Simulation summary

1. HfTaPtS₆ (Cm, monoclinic): HSE06+D3(BJ) average DOS within approximately ±0.4 eV of the Fermi level 0.277 states/eV per atom
2. boron carbide (B₁₃C₂), Ga on the B site (GaB) (next to 5 B and 1 C), 1 out of 52: r2SCAN average DOS within approximately ±0.4 eV of the Fermi level 0.167 states/eV per atom